crystal & system & theory & remark & result \\
\hline
ZrSi2(021) slab with one Sc atom substituted at the Zr site 4.3 Å below its Si-terminated surface & lattice parameters c < a < b & rev-vdW-DF2 & - & height of Sc above the clean surface's top atoms -4.32 Å; displacement of Sc from the lattice site 0.01 Å; distance from Sc to the nearest Si 2.70 Å; Bader charge of Sc 1.32 e; largest displacement of a host atom 0.03 Å \\
α-cristobalite SiO2(101) surface with a single-silanol density of 4.9 nm⁻² & reaction O-SbCl2* + H2S → O-SbCl(SH)* + HCl (co-reactant's ligand exchange; following O-H* + SbCl3 → O-SbCl2* + HCl; the grafted Sb is bonded to one O of the surface), lateral cell area of 1.63 nm² & transition-state theory on ωB97M-V//r2SCAN+rVV10 with a CCSD(T) cluster correction & r2SCAN+rVV10 missed its lab check on barriers; a higher saddle may lie on the way & log10 of the rate constant of crossing the barrier in s⁻¹ (from the adsorbed state, 300 °C) 3.0; log10 of the rate constant of crossing the barrier in s⁻¹ (from the adsorbed state, 400 °C) 4.2 \\